{"formula": "Cl2Mn", "sg": "C2/m", "xc": "LDA", "remark": "doubtful", "m_e* [m₀]": 1.84}
{"formula": "Be3ZnO3Se", "sg": "Pm", "case": "+1.5% uniaxial strain along [100]", "xc": "PBE", "m_e* [m₀]": 0.38}
{"formula": "O6Pb2SnTi", "sg": "P4/mmm", "xc": "PBE", "remark": "doubtful", "m_e* [m₀]": 0.75}
{"formula": "KLiNbO6Ta", "sg": "R3", "xc": "LDA", "remark": "doubtful", "m_e* [m₀]": 2.71}
{"formula": "SI2", "sg": "P42/mnm", "case": "on the lattice of SeI2", "xc": "rev-vdW-DF2", "m_e* [m₀]": 0.33}
{"formula": "cubic Cs3Sb", "sg": "Fm-3m", "xc": "WC", "m_e* [m₀]": 0.15}
{"formula": "CdMnTe2", "sg": "P-4m2", "xc": "PBE", "m_e* [m₀]": 0.66}
{"formula": "CdHg2Mg2Te5", "sg": "I-4m2", "case": "-1.5% (110) biaxial strain", "xc": "LDA", "m_e* [m₀]": 0.06}
{"formula": "Ba3HfSn2O9", "sg": "P4/mmm", "xc": "r2SCAN", "m_e* [m₀]": 0.28}
{"formula": "Pb4SSe3", "sg": "Imma", "xc": "r2SCAN", "m_e* [m₀]": 0.16}
{"formula": "AlN", "sg": "F-43m", "case": "+2% biaxial strain in the (111) plane, other dimensions held", "xc": "PW91", "m_e* [m₀]": 0.38}
{"formula": "B2 ClTl", "expt.": "electron mass = 0.56 m_e (polaron mass, cyclotron resonance)", "xc": "PBEsol", "m_e* [m₀]": 0.21}